{"compound": "the gas-phase reaction RuO4 + SiH(OSiH3)3 → RuO2(OSi(OSiH3)3)(OH)", "system": "second reactant: a molecular model of a hydride; surface modeled: silica", "method": "ωB97X-D3(BJ)", "partial charge on the product's ruthenium atom (Hirshfeld scheme) [e]": 0.91, "partial charge on the reaction-site silicon of the product (Hirshfeld) [e]": 0.58}
{"compound": "rupture of the Si–N bond of SiH₂(NH₂)–NHSiH₃ (a model compound for polysilazane or hydrogen-rich nitride) by the combined action of HF and H₃O⁺ in aqueous media", "system": "3 additional explicit water molecules, 1 M preassociated etchant, associative pathway", "method": "ωB97M-V/SMD//B3LYP-D4", "remark": "this method missed its lab check; the change with temperature is unreliable; probably overstates the barrier, as another protonated group would leave first; ωB97M-V's Si-N barriers are far below those from measured etch rates", "Gibbs energy of activation at 80 °C taken as the largest increase from the reactants or any preceding minimum [kJ mol⁻¹]": 19.9, "log10 of the per-bond transition state theory rate in s⁻¹ at 80 °C with 1 M preformed etchant complex": 9.9}
{"compound": "gas-phase dissociative ionization e⁻ + Al(OEt)2 → Al(OEt) + OEt⁺ (rearranged) + 2 e⁻", "method": "ωB97M-V//ωB97X-D3(BJ)", "remark": "not checked against measurements", "thermochemical threshold at 0 K [eV]": 8.73}
{"compound": "isolated Al adatom on O-terminated TiN(111) (a full O monolayer in place of the next N layer)", "method": "r²SCAN+rVV10", "remark": "this method missed its lab check on metal adatoms; an idealized termination", "energy of adsorption from the free atom (negative for stable adsorption) [eV]": -3.733}